Formula	Case	Functional	Remark	per-cell infrared absorption intensity for light polarized normal to the surface [km/mol]
a-SiO2 terminated by OH at an areal density of 4.1 nm⁻²	band of the Si-O stretch of OH bonded to Si (mixed with the motion of the slab's own bonds; the lower in wavenumber of 2 such; one mode per cell) at the reacting site before the step O-H* + (O)2Hf(C5H5)(NMe2)* → (O)3Hf(C5H5)* + HNMe2 (earlier: HfCp(NMe2)3 binds at O-H and loses NMe2 as HNMe2, then the grafted group loses NMe2 as HNMe2 to another O-H), supercell cross-section 1.5 nm²	r²SCAN+rVV10	not checked against measurements; one small patch, and a learned potential made the glass	0.4